Calculated properties

interstitial F at the coincidence interface of tetragonal MoSi2(110) with N-terminated wurtzite AlN(000-1), one solute atom per 0.71 nm², matched at 4:9 surface cells, rotated by 0.1°, AlN strained by -2.8% and -3.1% / GGA-PBEsol (remark: the same calculation in r2SCAN missed its lab check; an idealized interface, with no sites tried inside the AlN; a lower, rearranged form isn't counted; a lower, rearranged form on a fracture surface isn't counted; the conductor would break within itself first; the fracture surfaces are metastable; includes a transfer of charge that parted faces wouldn't have) / free-surface minus interface segregation energy per solute atom (Rice-Wang, negative = embrittling), with the solute on the AlN fracture surface: 0.55 eV
Cu on the Si site at the coincidence interface between tetragonal WSi2(110) and Ti-terminated TiN(111), solute coverage 1 atom per 0.71 nm², 4:9 coincidence cell, 0.2° rotation, TiN strained 1.2% and 0.4% / RPBE (remark: the same calculation in r2SCAN missed its lab check; an idealized interface, with no sites tried inside the TiN; the conductor would break within itself first) / free-surface minus interface segregation energy per solute atom (Rice-Wang, negative = embrittling), with the solute on the TiN fracture surface: 0.30 eV
Ru substituting for Al at the coincidence interface of NiAl(110) with two sheets of graphene, one solute atom per 1.04 nm², matched at 9:20 surface cells, rotated by 30°, graphene strained by 0.8% and -1.2% / RPBE+D4 (remark: the same calculation in r2SCAN missed its lab check; an idealized interface, with no sites tried inside the graphene) / free-surface minus interface segregation energy per solute atom (Rice-Wang, negative = embrittling), with the solute on the NiAl fracture surface: -0.01 eV
Mg solute at the (11-23)[1-100] symmetrical tilt grain boundary in hcp Ru, area per solute atom of 0.83 nm² / GGA-PBEsol (remark: only its sign in r2SCAN was checked against measurements) / ΔW_sep per solute atom (Rice-Wang), solute at the most stable site of either fracture surface, negative for embrittlement: -1.34 eV
Ru_Cu at the Al-terminated θ-CuAl2(001)/Ta-terminated WC-type TaN(0001) coincidence interface, solute coverage 1 atom per 1.08 nm², 3:15 coincidence cell, 15° rotation, TaN strained 0.1% and -3.7% / RPBE (remark: the same calculation in r2SCAN missed its lab check; an idealized interface, with no sites tried inside the TaN; the conductor would break within itself first; the fracture surfaces are metastable) / free-surface minus interface segregation energy per solute atom (Rice-Wang, negative = embrittling), with the solute on the CuAl2 fracture surface: -0.09 eV
Si at the Mo(110)/TaN(0001) coincidence interface with N-terminated WC-type TaN, solute coverage 1 atom per 1.05 nm², 15:14 coincidence cell, 0.4° rotation, TaN strained 1.4% and -0.7% / GGA-PBEsol (remark: the same calculation in r2SCAN missed its lab check; an idealized interface, with no sites tried inside the TaN; the fracture surfaces are metastable) / free-surface minus interface segregation energy per solute atom (Rice-Wang, negative = embrittling), with the solute on the TaN fracture surface: -0.97 eV
Zr-decorated Mo(110)–bcc Ta(110) coincidence interface, solute coverage 1 atom per 0.63 nm², 9:8 coincidence cell, 19.5° rotation, Ta strained 1.1% and 1.1% / RPBE (remark: the same calculation in r2SCAN missed its lab check; an idealized interface, with no sites tried inside the Ta; an atom of the conductor has entered the other material) / change in Griffith work of interfacial separation per solute atom (Rice-Wang, negative if embrittling), solute on the tantalum fracture surface: 0.46 eV
Co substituted for Mo at the coincidence heterointerface between (110)-oriented tetragonal MoSi2 and (0001)-oriented β-Si3N4, solute coverage 1 atom per 0.53 nm², 3:1 coincidence cell, 29.9° rotation, Si3N4 strained 3.1% and 2.8% / r2SCAN meta-GGA (remark: this method missed its lab check; an idealized interface, with no sites tried inside the Si3N4; the fracture surfaces are metastable) / free-surface minus interface segregation energy per solute atom (Rice-Wang, negative = embrittling), with the solute on the MoSi2 fracture surface: 0.56 eV / change in work of separation per unit area, solute on the MoSi2 fracture surface: 0.17 J/m2
carbon at the coincidence-lattice interface of iridium (111) with the nitrogen-terminated (111) face of TiN, solute coverage 1 atom per 1.02 nm², 16:13 coincidence cell, 13.9° rotation, TiN strained 0.8% and 0.8% / RPBE (remark: the same calculation in r2SCAN missed its lab check; an idealized interface, with no sites tried inside the TiN) / change in Griffith work of interfacial separation per solute atom (Rice-Wang, negative if embrittling), solute on the iridium fracture surface: -0.34 eV
substitutional Cu on the Sc site at the Al3Sc(111)/Ru(0001) coincidence interface, solute coverage 1 atom per 0.87 nm², 3:13 coincidence cell, 16.1° rotation, Ru strained 2.7% and 2.7% / GGA-PBEsol (remark: the same calculation in r2SCAN missed its lab check; an idealized interface, with no sites tried inside the Ru; the conductor would break within itself first) / free-surface minus interface segregation energy per solute atom (Rice-Wang, negative = embrittling), with the solute on the Al3Sc fracture surface: 0.90 eV
P in fcc Cu at the Σ = 11 symmetric tilt boundary, GB plane (332), rotation axis [1-10], area per solute atom of 1.20 nm² / RPBE (remark: only its sign in r2SCAN was checked against measurements) / ΔW_sep per solute atom (Rice-Wang), solute at the most stable site of either fracture surface, negative for embrittlement: -0.64 eV
Cl substituting for Si at the metastable form of the coincidence interface of Si-terminated NiSi2(111) with N-terminated TiN(111), solute coverage 1 atom per 0.88 nm², 7:12 coincidence cell, 10.9° rotation, TiN strained -2.8% and -2.8% / RPBE (remark: the same calculation in r2SCAN missed its lab check; an idealized interface, with no sites tried inside the TiN; the clean interface may be only metastable; the conductor would break within itself first; the fracture surfaces are metastable) / free-surface minus interface segregation energy per solute atom (Rice-Wang, negative = embrittling), with the solute on the NiSi2 fracture surface: -3.00 eV
Bi segregant at the Σ3 (112)[1-10] STGB in bcc Mo, area per solute atom of 0.73 nm² / GGA-PBEsol (remark: only its sign in r2SCAN was checked against measurements) / ΔW_sep per solute atom (Rice-Wang), solute at the most stable site of either fracture surface, negative for embrittlement: -3.88 eV
W substituting for Si at the coincidence interface of tetragonal MoSi2(110) with Ti-terminated TiN(111), one solute atom per 0.71 nm², matched at 4:9 surface cells, rotated by 0.1°, TiN strained by 0.9% and 0.6% / r2SCAN meta-GGA (remark: this method missed its lab check; an idealized interface, with no sites tried inside the TiN; the conductor would break within itself first) / free-surface minus interface segregation energy per solute atom (Rice-Wang, negative = embrittling), with the solute on the MoSi2 fracture surface: -0.74 eV / change in work of separation per unit area, solute on the MoSi2 fracture surface: -0.17 J/m2
Ni at the Rh(111)/N-terminated wurtzite AlN(000-1) coincidence interface, solute coverage 1 atom per 0.75 nm², 4:3 coincidence cell, 30° rotation, AlN strained -0.1% and -0.1% / r2SCAN meta-GGA (remark: this method missed its lab check; an idealized interface, with no sites tried inside the AlN; includes a transfer of charge that parted faces wouldn't have) / free-surface minus interface segregation energy per solute atom (Rice-Wang, negative = embrittling), with the solute on the AlN fracture surface: -0.86 eV / change in work of separation per unit area, solute on the AlN fracture surface: -0.18 J/m2
magnesium atom replacing nickel at the Σ3 [1-10](111) symmetric tilt grain boundary in NiAl of CsCl type, area per solute atom of 0.57 nm² / RPBE (remark: not checked against measurements; the fracture surfaces are metastable) / ΔW_sep per solute atom (Rice-Wang), solute at the most stable site of either fracture surface, negative for embrittlement: -1.59 eV
Si solute at the Mo(110)∥BLG coincidence-lattice interface, one solute atom per 1.12 nm², matched at 16:22 surface cells, rotated by 6.2°, graphene strained by -0.1% and -2.6% / RPBE+D4 (remark: the same calculation in r2SCAN missed its lab check; an idealized interface, with no sites tried inside the graphene; its dispersion energy is unsure; its electronic state is unsure) / Rice-Wang strengthening potency per solute atom for solute remaining on graphene after fracture (negative for an embrittler): 5.71 eV
Ag segregated to the coincidence interface between Ru(0001) and Si-terminated 3C-SiC(111), solute coverage 1 atom per 0.76 nm², 4:3 coincidence cell, 30° rotation, SiC strained 1.4% and 1.4% / RPBE (remark: the same calculation in r2SCAN missed its lab check; an idealized interface, with no sites tried inside the SiC; includes a transfer of charge that parted faces wouldn't have) / free-surface minus interface segregation energy per solute atom (Rice-Wang, negative = embrittling), with the solute on the SiC fracture surface: -1.25 eV
Mn_Si substitutional defect at the (101) twin boundary in C54-type TiSi2, one solute atom per 0.80 nm², Miller indices for the setting with short a, intermediate b and long c / GGA-PBEsol (remark: not checked against measurements) / effect of solute on work of separation, per solute atom, Rice-Wang (positive = cohesion-enhancing, negative = embrittling), without solute rearrangement to other surface sites: -0.43 eV
interstitial F at the Si-terminated NiSi2(111)/Ta-terminated WC-type TaN(0001) coincidence interface, solute coverage 1 atom per 0.88 nm², 7:12 coincidence cell, 10.9° rotation, TaN strained -1% and -1% / r2SCAN meta-GGA (remark: this method missed its lab check; an idealized interface, with no sites tried inside the TaN; the host has moments that may be an artifact; the conductor would break within itself first) / free-surface minus interface segregation energy per solute atom (Rice-Wang, negative = embrittling), with the solute on the NiSi2 fracture surface: -2.24 eV / change in work of separation per unit area, solute on the NiSi2 fracture surface: -0.41 J/m2
Au at the coincidence heterointerface of Cu(111) on Si-terminated 3C-SiC(111), solute coverage 1 atom per 0.72 nm², 13:9 coincidence cell, 13.9° rotation, SiC strained -1.4% and -1.4% / RPBE (remark: the same calculation in r2SCAN missed its lab check; an idealized interface, with no sites tried inside the SiC; the conductor would break within itself first; includes a transfer of charge that parted faces wouldn't have) / free-surface minus interface segregation energy per solute atom (Rice-Wang, negative = embrittling), with the solute on the SiC fracture surface: -0.41 eV
Cu occupying Al sites at the coincidence-lattice interface of RuAl(110) against Si-terminated SiC(111) of the 3C polytype, solute coverage 1 atom per 1.64 nm², 13:20 coincidence cell, 16.1° rotation, SiC strained 0.8% and -1.3% / RPBE (remark: the same calculation in r2SCAN missed its lab check; an idealized interface, with no sites tried inside the SiC) / free-surface minus interface segregation energy per solute atom (Rice-Wang, negative = embrittling), with the solute on the RuAl fracture surface: 0.54 eV
Mo at the Σ7 (321)[-111] symmetric tilt grain boundary in fcc Ir, one solute atom per 0.83 nm² / GGA-PBEsol (remark: only its sign in r2SCAN was checked against measurements) / ΔW_sep per solute atom (Rice-Wang), solute at the most stable site of either fracture surface, negative for embrittlement: -0.24 eV
Mg on the Si site at the (112)[1-10] symmetric tilt grain boundary in C11b WSi2, area per solute atom of 0.82 nm² / RPBE (remark: not checked against measurements) / ΔW_sep per solute atom (Rice-Wang), solute at the most stable site of either fracture surface, negative for embrittlement: -0.08 eV